Simulation summary

H/Ru(0001) (EtCp precoverage 2.5 nm⁻²), surface cell area 1.59 nm²
functional: r²SCAN+rVV10//rev-vdW-DF2
remark: the same calculation in rev-vdW-DF2 missed its lab check on clean surfaces; the clean surface's cell may differ in width
change in adsorbate binding energy from the clean surface (positive = weakened, negative = strengthened): 0.08 eV

(CH3)3CNH2 on NH-precovered Rh(111) (7.9 NH/nm²), surface cell area 1.01 nm²
functional: rev-vdW-DF2
remark: this method missed its lab check on clean surfaces; it binds differently on the clean surface
change in adsorbate binding energy from the clean surface (positive = weakened, negative = strengthened): 0.88 eV

TiBr4 adsorbate on the Si termination of TiSi2(111) (C54 structure) with an existing chlorine adlayer of 10.3 atoms nm⁻², surface cell area 1.36 nm²
functional: rev-vdW-DF2
remark: this method missed its lab check on clean surfaces; the surface itself rearranges; the layer rearranges into a lower form than its reference; it may split as it lands; an adsorbed state may be short-lived; the layer has a lower arrangement that the search missed; may include a further rebuilding of the surface; it binds differently on the clean surface
change in adsorbate binding energy from the clean surface (positive = weakened, negative = strengthened): 0.59 eV

H/Ir(111) (EtCp precoverage 1.9 nm⁻²), surface cell area 1.61 nm²
functional: RPBE//rev-vdW-DF2
remark: the same calculation in rev-vdW-DF2 missed its lab check on clean surfaces; the clean surface's cell may differ in width
change in adsorbate binding energy from the clean surface (positive = weakened, negative = strengthened): -0.25 eV

H2 on H/Mo(321) at an H precoverage of 13.5 atoms/nm², surface cell area 1.11 nm²
functional: RPBE//rev-vdW-DF2
remark: the same calculation in rev-vdW-DF2 missed its lab check on clean surfaces; it may split as it lands
change in adsorbate binding energy from the clean surface (positive = weakened, negative = strengthened): 0.32 eV

PF3 adsorbed on the Al-terminated RuAl(100) surface precovered with 7.4 Al atoms/nm², surface cell area 1.07 nm²
functional: rev-vdW-DF2
remark: this method missed its lab check on clean surfaces; an adsorbate has partly split; an adsorbed state may be short-lived
change in adsorbate binding energy from the clean surface (positive = weakened, negative = strengthened): 1.18 eV

Co(CO)3(NO) adsorbed on the Si-terminated CoSi2(111) surface precovered with 16.1 Si atoms/nm², surface cell area 1.12 nm²
functional: optB88-vdW//rev-vdW-DF2
remark: the same calculation in rev-vdW-DF2 missed its lab check on clean surfaces; it binds differently on the clean surface
change in adsorbate binding energy from the clean surface (positive = weakened, negative = strengthened): -0.40 eV

Cu(acac)2 adsorbed on Al-terminated θ-CuAl2(001) precovered with 21.9 Cu per nm², 1.83 nm² cell, acac: acetylacetonate
functional: rev-vdW-DF2
remark: this method missed its lab check on clean surfaces; the surface itself rearranges; the layer rearranges into a lower form than its reference; an adsorbed state may be short-lived; it may split as it lands; a bond is so stretched that an adsorbate may be little more than its pieces; the layer is metastable
change in adsorbate binding energy from the clean surface (positive = weakened, negative = strengthened): 0.96 eV